Computed values

* Cl-terminated (-111) surface of monoclinic HfO₂ with 9.2 Cl atoms per nm², ligand transfer Cl* + Hdmae → dmae* + HCl (dmae = 2-dimethylaminoethoxide), which hands dmae to a top Hf atom (originally bonded to 4 O and 3 Cl), 1.31 nm² cell: r2SCAN+rVV10 (remark: includes the strain of a crowded layer) Bader charge of the reacting Hf atom at the transition state 2.66 e, Bader charge of the reacting Cl atom at the transition state -0.55 e, Bader charge of the reacting H atom at the transition state 0.47 e, Bader charge of the reacting O atom at the transition state -1.18 e